Formula & Symmetry & System & Method & Result \\
\hline
Bi1 Br1 In1 P1 & - & two-dimensional crystal, strained +2% along both in-plane axes & DFT-PBEsol & mean distance to the nearest neighbour 2.823 Å; height between the outermost atoms 4.790 Å; shortest distance from P to its first shell of neighbours 2.749 Å; longest distance from P to its first shell of neighbours 2.901 Å \\
rutile NiF2 & - & +1.6% (001) biaxial strain, out-of-plane dimension fixed & DFT (r2SCAN) & mean distance to the nearest neighbour 2.019 Å \\
tetragonal Pt3Fe intermetallic & P4/mmm & +3.6% (001) biaxial strain, out-of-plane dimension fixed & DFT-PBE & mean distance to the nearest neighbour 2.806 Å; shortest distance from Pt to its first shell of neighbours 2.806 Å; longest distance from Pt to its first shell of neighbours 2.870 Å \\
orthorhombic TiNbCo4Al2 intermetallic & Pmm2 & ε = +2% along [001], all other strain components zero & DFT-PBEsol & mean distance to the nearest neighbour 2.492 Å; shortest distance from Ti to its first shell of neighbours 2.396 Å; longest distance from Ti to its first shell of neighbours 2.783 Å \\
rhombohedral Ba1 Cd1 Cl2 F2 & R-3m & in the BaHgF2Cl2 lattice & DFT-PBEsol & mean distance to the nearest neighbour 2.433 Å \\
1T'-TaTe2 & C2/m & -1.5% (001) biaxial strain, out-of-plane dimension fixed & r2SCAN+D3(BJ) & mean distance to the nearest neighbour 2.728 Å; shortest distance from Ta to its first shell of neighbours 2.659 Å; longest distance from Ta to its first shell of neighbours 2.902 Å \\
hexagonal Br3 Cl3 La1 Y1 & P-6 & +2.25% (0001) biaxial strain, out-of-plane dimension fixed & DFT-PBE & mean distance to the nearest neighbour 2.942 Å; shortest distance from La to its first shell of neighbours 3.048 Å; longest distance from La to its first shell of neighbours 3.205 Å \\
W2Mo2Se7Te & Pm & +1.5% biaxial strain in the (100) plane, other dimensions held & rev-vdW-DF2 & mean distance to the nearest neighbour 2.566 Å; shortest distance from Te to its first shell of neighbours 2.722 Å; longest distance from Te to its first shell of neighbours 2.730 Å \\
hexagonal Se1 Te1 Zr1 & P-6m2 & in the MoSeTe lattice & PBE+D3(BJ) & mean distance to the nearest neighbour 2.755 Å; mean distance from the Zr site to its 6 nearest neighbours 2.755 Å \\
rhombohedral CoMn intermetallic & R-3m & in the CoAl lattice & DFT-PBEsol & mean distance to the nearest neighbour 2.466 Å; mean distance from the Mn site to its 12 nearest neighbours 2.574 Å \\
trigonal Ge1 Si1 Sn1 & P3m1 & ε = +2.4% along [0001], all other strain components zero & DFT (r2SCAN) & mean distance to the nearest neighbour 2.551 Å; shortest distance from Ge to its first shell of neighbours 2.497 Å; longest distance from Ge to its first shell of neighbours 2.608 Å \\
trigonal Cd2 Mg2 S3 Se1 & P3m1 & in the Mg2Zn2S3Se lattice & DFT-PBEsol & mean distance to the nearest neighbour 2.397 Å; mean distance from the Cd site to its 4 nearest neighbours 2.460 Å \\
Bi1 P1 Se1 Te2 & - & two-dimensional crystal & DFT-PBE & mean distance to the nearest neighbour 2.877 Å; height between the outermost atoms 6.873 Å; lattice constant a 4.075 Å; mean distance from the P site to its 6 nearest neighbours 2.788 Å \\
tetragonal lutetium silver sulfide LuAgS2 & I41/amd & +1.6% (100) biaxial strain, out-of-plane dimension fixed & DFT-PBEsol & mean distance to the nearest neighbour 2.660 Å; shortest distance from Lu to its first shell of neighbours 2.660 Å; longest distance from Lu to its first shell of neighbours 2.700 Å \\
trigonal lanthanum scandium oxide LaSc3O6 & P3m1 & in the LaY3O6 lattice & DFT-PBEsol & mean distance to the nearest neighbour 2.188 Å; mean distance from the Sc site to its first shell of neighbours 2.212 Å \\
monoclinic Ge1 Pt2 Ru2 Si3 & Pm & +3% (001) biaxial strain, out-of-plane dimension fixed & DFT (r2SCAN) & mean distance to the nearest neighbour 2.454 Å; shortest distance from Si to its first shell of neighbours 2.443 Å; longest distance from Si to its first shell of neighbours 2.879 Å \\